DFT results

Within DFT (r2SCAN), monoclinic Pb2FeBiO6 (space group C2/m) (remark: not the ground state) is found to have a net magnetic moment μ of 0.30 μB per atom.